Calculations on tetragonal Fe2CoNi (space group P4/mmm) with PET-OMat-S (machine-learned potential) yield a bulk modulus of 152 GPa.

Calculations on monoclinic CsInTe3 (space group P2_1/c) with PET-OMat-S (machine-learned potential) yield a formation energy per atom of -0.59 eV per atom.